Computed values

We ran optB88-vdW//r2SCAN+rVV10 on the reaction O-H* + HfCl4 → O-HfCl3* + HCl at a full inhibitor layer of butanethiol (bound by BuSH + OH* → C4H9S* + H2O; 3.3 per nm²) on OH-terminated amorphous HfO$_2$ (6.7 OH nm⁻²) (A = 1.19 nm² per cell) (remark: not checked against measurements; one patch of a glass that a learned potential made) and found that its reaction energy from the separated reactants to the separated products is -0.69 eV.

When B–O scission in [BF(OH)$_2$-OH]⁻(aq) by HF(aq) (3 extra explicit H2O, [etchant] = 1 M, direct, adduct-free alternative to the lowest pathway found) is calculated with DLPNO-CCSD(T)/CBS//B3LYP-D4 plus ωB97M-V/SMD solvation (remark: this method missed its lab check), the maximum Gibbs energy rise from the reactants or any minimum to a later transition state at 25 °C is 70.1 kJ mol⁻¹.

When the reaction O-Hf(C5H5)(NMe2)2* + H → O-Hf(C5H5)(NMe2)* + HNMe2 (ligand's removal by a hydrogen atom; following O-H* + HfCp(NMe2)3 → O-Hf(C5H5)(NMe2)2* + HNMe2; the grafted Hf is bonded to one O of the surface) on low-cristobalite SiO$_2$(101) with 4.9 single silanol groups per square nanometre (A = 1.63 nm² per surface cell) is calculated with transition-state theory on ωB97M-V//r2SCAN+rVV10 (remark: not checked against measurements), the log₁₀ of the rate of crossing the barrier from the gas, per free site, in s⁻¹, at p = 1 Torr and T = 100 °C is 5.5, the log₁₀ of the rate of crossing the barrier from the gas, per free site, in s⁻¹, at p = 1 Torr and T = 200 °C is 5.4, the log₁₀ of the rate of crossing the barrier from the gas, per free site, in s⁻¹, at p = 1 Torr and T = 300 °C is 5.3 and the log₁₀ of the rate of crossing the barrier from the gas, per free site, in s⁻¹, at p = 1 Torr and T = 400 °C is 5.2.

We ran PBEsol ΔSCF on r2SCAN+rVV10 geometries on a surface Ni atom (bonded to 4 Si, and to C and Al of the adsorbate; 0.4 Å above the adsorbate-free surface's top heavy atom) beside intact adsorbed AlEt3 on bare NiSi(010), in the setting Pnma, whose b is the shortest axis (coverage 0.89 per nm²) (remark: its lab check passed, but had no case like this; the thin slab distorts; the surface is metastable, as it has a lower form; its calibration, in a metal, may not carry over; at best metastable, as a reacted form is lower) and found that its Ni 2p3/2 BE (vs. E$_F$, one-point calibration to experiment) is 853.16 eV.

We ran DD-r2SCAN on the hydrogen–vacancy complex (H$_{i}$–V$_{As}$) in AlAs (lowest-energy configuration for each charge state) (remark: not checked against measurements) and found that its minimum eigenvalue of the elastic dipole tensor P(q = +2), electron chemical potential at the VBM (positive for a defect that expands the host) is 2.6 eV, its intermediate principal value of the elastic dipole tensor (positive = expansive) for charge state +2, Fermi level at the VBM is 4.4 eV and its largest principal elastic dipole component, q = +2, Fermi level referenced to and set at the VBM (positive sign for lattice dilation) is 4.4 eV.

When a Ga atom (neighbours O at 1.85, 1.86, 1.87 and 1.91 Å; nearest metal Zn at 2.88 Å; 2.62 Å from the defect) at an O vacancy (charge +2; the missing O was bonded to 3 Ga; nearest metals Ga at 2.3 Å, Ga at 2.6 Å, Ga at 2.8 Å, Ga at 2.8 Å and Zn at 2.9 Å) in amorphous In-Ga-Zn oxide (In:Ga:Zn = 1:3:2) is calculated with LAK on r2SCAN geometries (remark: such values missed their lab check; a learned potential made the glass), the ⁷¹Ga quadrupolar coupling constant C_Q is 26.4 MHz and the quadrupolar asymmetry parameter η$_Q$ is 0.27.

When the gas-phase reaction SiI3OC(CH3)(CHC(CH3)(O)) → CH3CCC(CH3)O + SiI3OH is calculated with transition-state theory on CCSD(T)//PBE0-D3(BJ) with Lindemann falloff (remark: the same calculation in ωB97M-V missed its lab check on main-group rates), the log10 k(T, p) in s⁻¹ for T = 300 °C, p = 100 Pa, bath gas N$_2$ is -13.2.

When Al(NMe2)3 adsorbed on bare CoSi2(111), ending in a Si-Co-Si trilayer (coverage 0.91 per nm², intact) is calculated with rev-vdW-DF2 (remark: not checked against measurements; counts from the monomer, though the vapour can be largely dimers), the E$_{slab}$+ads − E$_{slab}$ − E$_{ads}$,free is -3.04 eV.